Simulation summary

| Formula | Space group | Case | Functional | Remark | Result |
|---|---|---|---|---|---|
| V5B2Si | Fmmm | Nb substituting for V (3-fold site), 1 in 20 | DFT-r2SCAN | - | substitution energy 0.37 eV |
| NiAs-type nickel(II) telluride | - | neutral V_Ni defect, 32-atom cell | DFT-PBEsol | - | mean outward shift of the defect site's first shell of neighbours -0.005 Å; largest shift of a host atom 0.046 Å |
| monoclinic Al8P3As2Sb3 | Pm, #6 | - | DFT-r2SCAN | - | volume 24.2 Å³ per atom |
| molybdenum ditelluride (MoTe2) | - | two-dimensional structure | PW91 | - | electron affinity 3.71 eV |
| hexagonal NbVC2 | P-6m2, #187 | S_C defect, 1 in 18 | MACE-MPA-0 (machine-learned potential) | - | substitution energy -0.80 eV |
| CrRuCuIn | P4mm | - | DFT-PBEsol | not the ground state | volume 14.7 Å³ per atom |
| WMoS4 | Cmmm | - | revTPSS | - | density of states within about 0.4 eV of the Fermi level 0.596 states/eV per atom |
| monoclinic Pt2SSe3 (010) | Cm, #8 | 5.6 Å film | DFT-PBEsol | - | work function 5.46 eV |